[LAK] Mg2Pd3Sn2 in R3m, no. 160: density of states N(E) averaged over approximately EF ± 0.4 eV = 0.361 states/eV per atom
[r2SCAN+rVV10] CoNi7Ge4 in Pm, Cu substituting for Ni (site 2 of 7), 1 in 14: density of states N(E) averaged over approximately EF ± 0.4 eV = 0.473 states/eV per atom
[HSE12] WC-type ZrTe, Se at the Te position (Se_Te), 1-in-18 replacement: density of states N(E) averaged over approximately EF ± 0.4 eV = 0.119 states/eV per atom
[OFR2] Cd2Sc3Ag in P4/mmm: density of states N(E) averaged over approximately EF ± 0.4 eV = 0.909 states/eV per atom